BBr<sub>3</sub> + Si<sub>2</sub>H<sub>6</sub> → BHBr<sub>2</sub> + SiH<sub>3</sub>SiH<sub>2</sub>Br (gas-phase ligand exchange) | ωB97M-V//ωB97X-D3(BJ) | Eckart tunneling factor at the highest transition state (100 °C): 1 | Eckart tunneling factor at the highest transition state (200 °C): 1 | Eckart tunneling factor at the highest transition state (300 °C): 1 | Eckart tunneling factor at the highest transition state (400 °C): 1
bilayer H-MoTe<sub>2</sub> at 0° twist with one layer sliding from the AbA BcB to the AbA CaC configuration, -4% in-plane biaxial strain, sites labeled bottom to top, uppercase for anions and lowercase for cations | r²SCAN+rVV10 (remark: not checked against measurements) | energy of a shear domain wall (Frenkel-Kontorova model): 0.883 eV/nm | energy of a tensile domain wall (Frenkel-Kontorova model): 1.396 eV/nm | width of a tensile domain wall (Frenkel-Kontorova model): 7.07 nm
the reaction CH3C* → CH3* + C* on Sc/Si-terminated ScSi(010) (axes c < a < b) | harmonic transition-state theory on r²SCAN+rVV10//rev-vdW-DF2 (remark: the same calculation in rev-vdW-DF2 missed its lab check on barriers) | log10 of the forward rate constant in s⁻¹ (200 °C): -1.9 | log10 of the forward rate constant in s⁻¹ (300 °C): 0.8 | log10 of the forward rate constant in s⁻¹ (400 °C): 2.8
rutile TiO2, (110) film at +2% biaxial strain, space group Ima2, the ideal rutile cell's axes a ≤ b | LDA (remark: not checked against measurements; functionals disagree on how polar it is; undoped rutile TiO2 comes out much too soft) | mean polar displacement of Ti along a: 0.000 Å | mean polar displacement of Ti along b: 0.000 Å | mean polar displacement of Ti along c: 0.015 Å
*SiFN(CH<sub>3</sub>)<sub>2</sub> → *N(CH<sub>3</sub>)<sub>2</sub> + *SiF on the Si-terminated (111) facet of CoSi<sub>2</sub> | RPBE//rev-vdW-DF2 | activation barrier from the adsorbed reactant: 0.28 eV
neutral Al atom interacting with a neutral Pd atom in vacuum, lowest-energy state found, with respect to the isolated atoms | scalar-relativistic LDA (remark: not checked against measurements) | interaction energy (1.8 Å apart): -2.212 eV | interaction energy (2 Å apart): -3.562 eV
a free-standing (110) film of 6 cation layers cut from α-PbO2-type (Pbcn) SnO2, indexed on a 4.7 × 5.7 × 5.2 Å cell, bare | one-shot HSE06 on r²SCAN+rVV10 orbitals and geometries (remark: not checked against measurements; a one-shot gap may be too wide; the k-mesh can miss a band edge) | electron affinity (from the bulk band edge, mean of both faces): 5.59 eV
amorphous HfO<sub>2</sub> with 6.7×10¹⁴ F atoms/cm², ligand transfer F* + Zn(C2H5)2 → C2H5* + ZnF(C2H5), which hands C2H5 to a top Hf atom (originally bonded to 5 F and 1 O), 1.19 nm^2 surface supercell | r²SCAN+rVV10 (remark: one patch of a glass that a learned potential made; the surface is metastable, as it has a lower form) | Bader charge of the reacting Hf atom at the transition state: 2.73 e | Bader charge of the reacting F atom at the transition state: -0.75 e | Bader charge of the reacting Zn atom at the transition state: 1.06 e | Bader charge of the reacting C atom at the transition state: -0.47 e
aqueous Si(OSiH<sub>3</sub>)<sub>2</sub>F-OSiH<sub>3</sub> + NH<sub>2</sub>O⁻ reaction (Si–O cleavage, SiO<sub>2</sub> cluster model), with 3 extra explicit water molecules and 1 M etchant, via an associative route | ωB97M-V/SMD//B3LYP-D4 (remark: this method missed its lab check) | electronic energy of the reactant complex relative to the separated reactants: -50.7 kJ/mol | electronic energy of the first transition state relative to the separated reactants (Si-O forms and H transfer): -29.1 kJ/mol | electronic energy of the first intermediate relative to the separated reactants (adduct): -118.9 kJ/mol | electronic energy of the second transition state relative to the separated reactants (Si-O forms): -73.3 kJ/mol | electronic energy of the second intermediate relative to the separated reactants (adduct): -102.9 kJ/mol | electronic energy of the third transition state relative to the separated reactants (Si-O breaks): -60.6 kJ/mol
the gas-phase reaction Al(EtCp)Cl2 → Al(CH3)Cl2 + cyclo[C(CH2)CHCHCHCH] | r²SCAN-D4//PBE0-D3(BJ) (remark: not checked against measurements) | reaction enthalpy at 298 K: 157.4 kJ/mol
cubic Pt (space group Fm-3m, no. 225), N–vacancy complex, equilibrium vacancies, 1 bar NH<sub>3</sub> + 1 bar H<sub>2</sub>, compound formation excluded | r²SCAN (remark: not checked against measurements; run without spin, though r2SCAN would give the crystal moments; a site further from the vacancy may bind it more) | log10 of the solubility in N atoms per host atom (100 °C): -40.0 | log10 of the solubility in N atoms per host atom (400 °C): -21.1 | log10 of the solubility in N atoms per host atom (800 °C): -12.2
amorphous phase of In-Ga-Zn-O with 1:1:4 cation stoichiometry, O atom (bonded to 1 In and 3 Zn; 2.58 Å from the defect) at an O vacancy holding one H (charge +1; as H on metal; the missing O was bonded to 1 In and 3 Zn; nearest metals Zn at 1.9 Å, Zn at 1.9 Å, Zn at 1.9 Å, In at 2.4 Å and Zn at 3.4 Å) | r²SCAN (remark: not checked against measurements; a learned potential made the glass; without the cell's charged background, about 0.2 eV higher per unit of positive charge; with the core hole its sign may differ) | initial-state O 1s binding-energy shift (relative to its element's mean in the defect-free film): 0.37 eV | initial-state O 1s binding-energy shift (relative to the same atom without the defect): 0.42 eV
non-crystalline InGaZnO<sub>4</sub>, Ga atom (neighbours O at 1.82, 1.83, 1.87 and 1.89 Å; nearest metal Ga at 2.97 Å), defect-free quenched configuration #4 | r²SCAN (remark: not checked against measurements; a learned potential made the glass) | initial-state Ga 1s binding-energy shift (relative to its element's mean in the defect-free film): -0.10 eV
gas-phase ion-pair formation e⁻ + InMe2(SiH3) → InMe2⁺ + SiH3⁻ + e⁻ | r²SCAN-D4//ωB97X-D3(BJ) (remark: not checked against measurements) | thermochemical threshold energy at 0 K: 7.09 eV
4H-SiC (space group P6<sub>3</sub>mc, no. 186), P-on-C substitution paired with a C vacancy (PC–VC), 4H polytype, charge 0, spin 1/2, on the hexagonal site of C and the quasi-cubic site of C, about Cs symmetry, nucleus: C with 4 Si at 1.87 to 1.95 Å, 3.58 Å from the atom with the most spin, mean of 2 alike | r²SCAN on HSE06 geometries (remark: this charge is never the stable one; in a test radical the isotropic part was over 25% off the all-electron value) | isotropic ¹³C hyperfine coupling a: 25.6 MHz | axial ¹³C hyperfine coupling b (A∥ = a + 2b): 3.27 MHz
cubic Laves phase LuAl<sub>2</sub> (space group Fd-3m, no. 227), r2SCAN-optimized geometry | r²SCAN + Boltzmann transport with a constant mean free path (remark: this method missed its lab check) | apparent carrier density from the size of the mean Hall coefficient at 295 K: 2.13 ×10²² cm⁻³ | Hall mobility at 295 K per nm of mean free path: 2.08 cm²/(V s)
a-InZnO (In:Zn = 5:1), O atom (neighbours In at 2.05 Å (which has 5 O), In at 2.20 Å (5 O), In at 2.23 Å (6 O); 2.36 Å from the defect) at an O vacancy (charge +1; the missing O was bonded to 3 In; nearest metals In at 1.9 Å, In at 2.0 Å, In at 2.1 Å, In at 3.5 Å and In at 3.8 Å) | HSE06 on r²SCAN geometries (remark: not checked against measurements; a learned potential made the glass; it may ionize in a larger cell; this form is never the stable one in HSE06) | isotropic ¹⁷O hyperfine coupling: -60.8 MHz | principal ¹⁷O hyperfine value (smallest in size): -53.7 MHz | principal ¹⁷O hyperfine value (middle in size): -53.9 MHz | principal ¹⁷O hyperfine value (largest in size): -74.7 MHz
β-Si<sub>3</sub>N<sub>4</sub>, Nb-on-Si substitution (NbSi), overall spin moment 1 μB when the defect charge is 0, 2 μB when it is -1 | r²SCAN | mass-weighted displacement ΔQ between the charge states (0/-1): 1.92 amu^½ Å | largest displacement of an atom between the charge states (0/-1): 0.16 Å
cubic RhSi (space group P2<sub>1</sub>3, no. 198), freestanding (111) thin film (t = 0.54 nm), asymmetric slab of 8 atomic layers, Rh-terminated top surface cut 0.81 Å above the next Si layer, T = 300 K, transport along [10-1], projected onto atomic spheres | r²SCAN | share of the ballistic conductance (layer 7 from the top, Rh): 32.7 % | share of the ballistic conductance (layer 8 from the top, Si): 2.7 %
zincblende Si<sub>0.5</sub>Ge<sub>0.5</sub>, H interstitial defect (H<sub>i</sub>), an ordered alloy, charge 0, spin 1/2, about C3v symmetry, nucleus: Si with 4 Ge at 2.40 to 2.41 Å, 6.11 Å from the atom with the most spin, mean of 3 alike | HSE06 (remark: this charge is never the stable one; probably depends on the cell's size; sensitive to the k-mesh) | net spin on the atom (in its Voronoi cell): 0.011 electrons | net p spin on the atom (in its PAW sphere): 0.004 electrons
wurtzite ZnO (space group P6<sub>3</sub>mc, no. 186), Ga-on-Zn substitution paired with a Zn vacancy (GaZn–VZn), charge 0, spin 1/2, about C1 symmetry, nucleus: Zn with 4 O at 1.97 to 1.98 Å, 3.55 Å from the atom with the most spin | HSE06 (remark: the isotropic part lacks core polarization) | principal ⁶⁷Zn hyperfine value (smallest in size): -1.58 MHz | principal ⁶⁷Zn hyperfine value (middle in size): -1.78 MHz | principal ⁶⁷Zn hyperfine value (largest in size): -1.99 MHz
N on Si's site with added H near the interface of Al2O3 on Si(001), 3.5 Å into the Si from interface 1, the upper (001) face of Si against Al2O3 | HSE06 (remark: one site in one model; this method missed its lab check) | isotropic Si-29 hyperfine coupling of the atom with the most spin (charge state -1): -255.1 MHz
aqueous cleavage of the Si-As bond of Si(OH)3-AsH2 (a cluster model of arsenic-doped silicon) by water, +3 explicit H2O, pure H2O, associative | LC-ωPBE-D3(BJ)/SMD//B3LYP-D4 (remark: this method missed its lab check; the change with temperature is unreliable) | log10 of the Eyring rate per bond in s⁻¹ (80 °C, in pure water): 0.0 | log10 of the Eyring rate per bond in s⁻¹ (160 °C, in pure water): 1.1
neutral B atom interacting with a neutral Y atom in vacuum, lowest-energy state found, with respect to the isolated atoms | scalar-relativistic ωB97M-V (remark: not checked against measurements) | interaction energy (0.125 Å apart): 9166.6 eV | interaction energy (0.15 Å apart): 6615.8 eV | interaction energy (0.2 Å apart): 3839.2 eV | interaction energy (0.25 Å apart): 2487.2 eV | interaction energy (0.3 Å apart): 1704.4 eV | interaction energy (0.35 Å apart): 1184.6 eV
gas-phase reaction Hf(CH3)2Cp2 + Si(OH)(OSiH3)3 → Hf(OSi(OSiH3)3)(CH3)Cp2 + CH4, second reactant: a molecular model of a lone silanol; surface modeled: silica | transition-state theory with Eckart tunneling on ωB97M-V//ωB97X-D3(BJ) (remark: not checked against measurements; overstated, as the saddle lies below the reactants) | log10 of the rate constant in cm³ molecule⁻¹ s⁻¹ (100 °C, high-pressure limit): -19.0 | log10 of the rate constant in cm³ molecule⁻¹ s⁻¹ (200 °C, high-pressure limit): -18.8 | log10 of the rate constant in cm³ molecule⁻¹ s⁻¹ (300 °C, high-pressure limit): -18.7 | log10 of the rate constant in cm³ molecule⁻¹ s⁻¹ (400 °C, high-pressure limit): -18.7
hexagonal WC (space group P-6m2, no. 187), random distribution of B on the C sublattice, mean over directions with stationary atoms, defect-to-lattice-site ratio 2.9:100, or 6% of the carbon positions | r²SCAN + Kubo-Greenwood on PBEsol geometries (remark: not checked against measurements; over 15% unsure, as the sampled cells differ; the extrapolation to zero broadening is over 20% unsure) | residual resistivity: 11.2 μΩ cm | residual resistivity per defect concentration: 3.8 μΩ cm per % of sites
gas-phase reaction CH3N(CH3)CH2CHCH2 → CH3N(CH3)CHCHCH2 + H | optB88-vdW//PBE0-D3(BJ) (remark: not checked against measurements) | reaction enthalpy at 298 K: 305.0 kJ/mol
Si2N2O (space group Cmc21), Sn on Si's site, net spin 0 μB at charge 0 and 1 μB at charge -1 | HISS (remark: one charge is never the lowest (negative U); one vibration describes it poorly; such values missed their lab check) | Huang Rhys factor (charge 0, from the geometry of charge -1): 69 | effective phonon energy (charge 0, along the 0/-1 configuration coordinate): 26 meV | Huang Rhys factor (charge -1, from the geometry of charge 0): 50 | effective phonon energy (charge -1, along the 0/-1 configuration coordinate): 31 meV | emission width at 0 K (hole capture at charge -1): 0.63 eV
Pt interstitial impurity inside a free-standing trigonal-prismatic (2H) MoS<sub>2</sub> monolayer | dielectric-dependent range-separated hybrid r²SCAN (remark: the same atoms are lower as another defect; such values missed their lab check) | transition level above valence band (0/-1): 2.43 eV | transition level below conduction band (0/-1): 0.32 eV | transition level relative to the vacuum level (0/-1): -4.23 eV
reaction Ru(chd)(CO)2* → Ru(CO)2* + chd* on Ru/Si-terminated CsCl-type RuSi(110), chd: 1,3-cyclohexadiene | rev-vdW-DF2 (remark: this method missed its lab check) | activation barrier from the adsorbed reactant: 1.33 eV
gaseous SnFI3, name: fluorotriiodotin | ωB97M-V//ωB97X-D3(BJ) | change in the cation's energy on relaxing from the neutral's geometry: -0.58 eV | change in the anion's energy on relaxing from the neutral's geometry: -1.07 eV
F on O's site in amorphous In-Ga-Zn oxide (In:Ga:Zn = 2:1:1), at an O site originally bonded to Zn at 1.97 Å, In at 2.16 Å, In at 2.18 Å, In at 2.26 Å, Fermi level at the conduction band minimum, against ½F2 and ½O2 | r²SCAN (remark: a learned potential made the glass; not checked against measurements; one site in one model) | formation energy (charge +1): -1.41 eV | formation energy (charge -1): 0.42 eV